Calculations on orthorhombic Rb2SiAs2 (Ibam) (start: r²SCAN) with G0W0@r²SCAN yield a direct QP gap minus fundamental QP gap (G_0W_0 from r2SCAN) of 0.38 eV.